Pna21 MgGeN2(010) on P21/m HfSe3(001)
functional: r²SCAN+rVV10 with HSE06 band edges
valence band offset E<sub>v</sub>(film) − E<sub>v</sub>(substrate): -0.634 eV
conduction band offset E<sub>c</sub>(film) − E<sub>c</sub>(substrate): 2.70 eV

cubic NaCl(100) covered by orthorhombic antiperovskite Ba<sub>3</sub>GeO(010)
functional: r²SCAN+rVV10 with HSE06 band edges
valence band offset E<sub>v</sub>(film) − E<sub>v</sub>(substrate): 5.28 eV
conduction band offset E<sub>c</sub>(film) − E<sub>c</sub>(substrate): -0.826 eV

zinc-blende ZnTe(110) with a hexagonal VP(10-10) overlayer, lattice match 2
functional: r²SCAN+rVV10 with HSE06 band edges
remark: this method failed a lab check: a barrier's change between two metals on one substrate
n-type Schottky barrier height: 1.13 eV
p-type Schottky barrier height: 0.900 eV

tetragonal Cu<sub>2</sub>CdSnS<sub>4</sub>(001) covered by cubic AlAs(100)
functional: r²SCAN+rVV10 with HSE06 band edges
valence band offset E<sub>v</sub>(film) − E<sub>v</sub>(substrate): 0.997 eV
conduction band offset E<sub>c</sub>(film) − E<sub>c</sub>(substrate): 1.91 eV